The (100) face of rutile molybdenum dioxide (4.7 Å thick film) was studied in LDA, where its density of states within about 0.2 eV of the Fermi energy equals 0.883 states/eV per atom, its spin polarization around the Fermi energy equals -13.18 % and its maximum local spin moment equals 0.612 μ_B.
An arsenic substitutional on selenium in CdI2-type platinum diselenide (on 1 of 18 sublattice sites) was studied in LDA (remark: doubtful), where its density of states within about 0.4 eV of the Fermi energy equals 0.260 states/eV per atom.